Simulation summary

HSE06 hybrid DFT gives a Sc–Sr defect pair (Sc$_{\mathrm{Hf}}$–Sr$_{\mathrm{Hf}}$) in ferroelectric orthorhombic HfO$_{2}$ (most favourable atomic arrangement for each defect charge) (remark: the pair may not be bound; not checked against measurements) a formation energy relative to the unstrained crystal at -1.5% hydrostatic volume strain, charge -3, Fermi energy at the valence band edge of 353 meV, a formation energy relative to the unstrained crystal at +1.5% hydrostatic volume strain, charge -3, Fermi energy at the valence band edge of -337 meV, a ΔE$_{form}$ (-2% biaxial strain, (001) plane, q = -3, E$_{F}$ at VBM) of 503 meV, a ΔE$_{form}$ (+2% biaxial strain, (001) plane, q = -3, E$_{F}$ at VBM) of -562 meV, a ΔE^f (q = -3, E$_{F}$ = E$_{v}$, σ ∥ [100], ε = -1%) of 21 meV and a ΔE^f (q = -3, E$_{F}$ = E$_{v}$, σ ∥ [100], ε = +1%) of -25 meV. HSE06 hybrid DFT gives N on O's site next to interstitial Ga in β-Ga2O3 in C2/m (in its lowest form at each charge) (remark: not checked against measurements) a ΔE$_{f}$ (q = 0) at a hydrostatic volume change ΔV/V$_{0}$ = -1.5% of 373 meV, a change in defect formation energy at -2% biaxial strain in the (001) plane for charge state 0 of 530 meV and a ΔE$_{f}$ (q = 0) at -1% strain under uniaxial stress along [100] of 65 meV. HSE06 hybrid DFT gives a B–La defect pair (B$_{\mathrm{Si}}$–La$_{\mathrm{Hf}}$) in zircon-type HfSiO$_{4}$ (most favourable atomic arrangement for each defect charge) (remark: not checked against measurements) a ΔE$_{f}$ (q = 0) at a hydrostatic volume change ΔV/V$_{0}$ = -1.5% of 262 meV, a ΔE$_{f}$ (q = 0) at a hydrostatic volume change ΔV/V$_{0}$ = +1.5% of -272 meV, a change in defect formation energy at -2% biaxial strain in the (001) plane for charge state 0 of 296 meV, a change in defect formation energy at +2% biaxial strain in the (001) plane for charge state 0 of -403 meV, a strain-induced shift in formation energy for the lowest-energy defect orientation, uniaxial stress along [100], -1% strain, q = 0 of 72 meV and a strain-induced shift in formation energy for the lowest-energy defect orientation, uniaxial stress along [100], +1% strain, q = 0 of -85 meV. HSE06 hybrid DFT predicts that a Be–P defect pair (Be$_{\mathrm{In}}$–P$_{\mathrm{In}}$) in zinc-blende InP (most favourable atomic arrangement for each defect charge) has a formation energy relative to the unstrained crystal at -1.5% hydrostatic volume strain, charge +1, Fermi energy at the valence band edge of -261 meV, a formation energy relative to the unstrained crystal at +1.5% hydrostatic volume strain, charge +1, Fermi energy at the valence band edge of 244 meV, a change in defect formation energy at -2% biaxial strain in the (001) plane, most favorable orientation, charge state +1, Fermi level at the VBM of -270 meV, a change in defect formation energy at +2% biaxial strain in the (001) plane, most favorable orientation, charge state +1, Fermi level at the VBM of 423 meV, a change in defect formation energy at -1% strain under uniaxial stress along [110] for charge state +1, most favorable orientation, Fermi level at the VBM of -34 meV and a change in defect formation energy at +1% strain under uniaxial stress along [110] for charge state +1, most favorable orientation, Fermi level at the VBM of 102 meV. HSE06 hybrid DFT predicts that La on Ca's site next to O on F's site in CaF2 in Fm-3m (in its lowest form at each charge) (remark: the supercell may bias an open shell's anisotropy; not checked against measurements) has a formation energy relative to the unstrained crystal at -1.5% hydrostatic volume strain, charge +1, Fermi energy at the valence band edge of 96 meV, a formation energy relative to the unstrained crystal at +1.5% hydrostatic volume strain, charge +1, Fermi energy at the valence band edge of -92 meV, a change in defect formation energy at -2% biaxial strain in the (001) plane, most favorable orientation, charge state +1, Fermi level at the VBM of 215 meV, a change in defect formation energy at +2% biaxial strain in the (001) plane, most favorable orientation, charge state +1, Fermi level at the VBM of -147 meV, a change in defect formation energy at -1% strain under uniaxial stress along [110] for charge state +1, most favorable orientation, Fermi level at the VBM of 25 meV and a change in defect formation energy at +1% strain under uniaxial stress along [110] for charge state +1, most favorable orientation, Fermi level at the VBM of -21 meV. HSE06 hybrid DFT gives Si on Hf's site next to Ta on Hf's site in HfZrO4 in Pc (an ordered alloy, in its lowest form at each charge) (remark: not checked against measurements) a formation energy relative to the unstrained crystal at -1.5% hydrostatic volume strain, charge +1, Fermi energy at the valence band edge of -56 meV, a formation energy relative to the unstrained crystal at +1.5% hydrostatic volume strain, charge +1, Fermi energy at the valence band edge of 28 meV, a ΔE$_{form}$ (+2% biaxial strain, (001) plane, q = +1, E$_{F}$ at VBM) of -258 meV, a ΔE^f (q = +1, E$_{F}$ = E$_{v}$, σ ∥ [100], ε = -1%) of 88 meV and a ΔE^f (q = +1, E$_{F}$ = E$_{v}$, σ ∥ [100], ε = +1%) of -108 meV. HSE06 hybrid DFT predicts that Mg on Ga's site next to Te on As's site in zinc-blende GaAs in F-43m (in its lowest form at each charge) has a ΔE$_{f}$ (q = 0) at a hydrostatic volume change ΔV/V$_{0}$ = -1.5% of 127 meV, a ΔE$_{f}$ (q = 0) at a hydrostatic volume change ΔV/V$_{0}$ = +1.5% of -124 meV, a change in defect formation energy at -2% biaxial strain in the (001) plane, most favorable orientation, charge state 0 of 186 meV, a change in defect formation energy at +2% biaxial strain in the (001) plane, most favorable orientation, charge state 0 of -198 meV, a strain-induced shift in formation energy for the lowest-energy defect orientation, uniaxial stress along [110], -1% strain, q = 0 of 39 meV and a strain-induced shift in formation energy for the lowest-energy defect orientation, uniaxial stress along [110], +1% strain, q = 0 of -55 meV. HSE06 hybrid DFT predicts that a Hf–Sc defect pair (Hf$_{\mathrm{Al}}$–Sc$_{\mathrm{Al}}$) in wurtzite AlN (most favourable atomic arrangement for each defect charge) (remark: not checked against measurements) has a ΔE$_{f}$ (q = 0) at a hydrostatic volume change ΔV/V$_{0}$ = -1.5% of 335 meV, a ΔE$_{f}$ (q = 0) at a hydrostatic volume change ΔV/V$_{0}$ = +1.5% of -325 meV, a change in defect formation energy at -2% biaxial strain in the (001) plane for charge state 0 of 701 meV, a change in defect formation energy at +2% biaxial strain in the (001) plane for charge state 0 of -758 meV, a strain-induced shift in formation energy for the lowest-energy defect orientation, uniaxial stress along [100], -1% strain, q = 0 of 109 meV and a strain-induced shift in formation energy for the lowest-energy defect orientation, uniaxial stress along [100], +1% strain, q = 0 of -146 meV. HSE06 hybrid DFT gives a Ti–H defect pair (Ti$_{\mathrm{Mg}}$–H$_{\mathrm{i}}$) in MgO in #225 (most favourable atomic arrangement for each defect charge) (remark: the supercell may bias an open shell's anisotropy; not checked against measurements) a formation energy relative to the unstrained crystal at -1.5% hydrostatic volume strain, charge -1, Fermi energy at the valence band edge of 203 meV, a formation energy relative to the unstrained crystal at +1.5% hydrostatic volume strain, charge -1, Fermi energy at the valence band edge of -198 meV, a change in defect formation energy at -2% biaxial strain in the (001) plane, most favorable orientation, charge state -1, Fermi level at the VBM of 291 meV, a change in defect formation energy at +2% biaxial strain in the (001) plane, most favorable orientation, charge state -1, Fermi level at the VBM of -411 meV, a change in defect formation energy at -1% strain under uniaxial stress along [110] for charge state -1, most favorable orientation, Fermi level at the VBM of 46 meV and a change in defect formation energy at +1% strain under uniaxial stress along [110] for charge state -1, most favorable orientation, Fermi level at the VBM of -139 meV. HSE06 hybrid DFT gives a C–Ga defect pair (C$_{\mathrm{O}}$–Ga$_{\mathrm{Zr}}$) in monoclinic ZrO$_{2}$ in #14 (most favourable atomic arrangement for each defect charge) (remark: the supercell may bias an open shell's anisotropy; not checked against measurements) a formation energy relative to the unstrained crystal at -1.5% hydrostatic volume strain, charge +2, Fermi energy at the valence band edge of 41 meV, a formation energy relative to the unstrained crystal at +1.5% hydrostatic volume strain, charge +2, Fermi energy at the valence band edge of -87 meV, a ΔE$_{form}$ (-2% biaxial strain, (001) plane, q = +2, E$_{F}$ at VBM) of 200 meV, a ΔE$_{form}$ (+2% biaxial strain, (001) plane, q = +2, E$_{F}$ at VBM) of -338 meV, a ΔE^f (q = +2, E$_{F}$ = E$_{v}$, σ ∥ [100], ε = -1%) of 64 meV and a ΔE^f (q = +2, E$_{F}$ = E$_{v}$, σ ∥ [100], ε = +1%) of -79 meV. HSE06 hybrid DFT predicts that As on Si's site next to Ga on Si's site in alpha-quartz SiO2 in P3221 (in its lowest form at each charge) (remark: the supercell may bias an open shell's anisotropy; not checked against measurements) has a formation energy relative to the unstrained crystal at -1.5% hydrostatic volume strain, charge +1, Fermi energy at the valence band edge of 4 meV, a formation energy relative to the unstrained crystal at +1.5% hydrostatic volume strain, charge +1, Fermi energy at the valence band edge of 3 meV, a ΔE$_{form}$ (-2% biaxial strain, (001) plane, q = +1, E$_{F}$ at VBM) of -30 meV, a ΔE$_{form}$ (+2% biaxial strain, (001) plane, q = +1, E$_{F}$ at VBM) of 40 meV, a change in defect formation energy at -1% strain under uniaxial stress along [100] for charge state +1, most favorable orientation, Fermi level at the VBM of -24 meV and a change in defect formation energy at +1% strain under uniaxial stress along [100] for charge state +1, most favorable orientation, Fermi level at the VBM of 4 meV. HSE06 hybrid DFT gives Ga on Si's site next to interstitial F in 4H-SiC in P63mc (in its lowest form at each charge) (remark: the pair may not be bound; not checked against measurements) a formation energy relative to the unstrained crystal at -1.5% hydrostatic volume strain, charge -2, Fermi energy at the valence band edge of 297 meV, a formation energy relative to the unstrained crystal at +1.5% hydrostatic volume strain, charge -2, Fermi energy at the valence band edge of -291 meV, a ΔE$_{form}$ (-2% biaxial strain, (001) plane, q = -2, E$_{F}$ at VBM) of 557 meV, a ΔE$_{form}$ (+2% biaxial strain, (001) plane, q = -2, E$_{F}$ at VBM) of -885 meV, a change in defect formation energy at -1% strain under uniaxial stress along [100] for charge state -2, most favorable orientation, Fermi level at the VBM of -1 meV and a change in defect formation energy at +1% strain under uniaxial stress along [100] for charge state -2, most favorable orientation, Fermi level at the VBM of -223 meV.